With HSE06 on r²SCAN geometries, we obtain for an O atom (bonded to 4 In; 3.64 Å from the defect) at an O vacancy (charge +2; the missing O was bonded to 1 In, 1 Ga and 1 Zn; nearest metals In at 2.1 Å, Ga at 2.3 Å, Zn at 2.4 Å, In at 3.0 Å and In at 3.4 Å) in amorphous InGaZnO₄ (remark: such values missed their lab check; a learned potential made the glass) a nuclear quadrupole coupling constant C_Q of ¹⁷O of -3.08 MHz.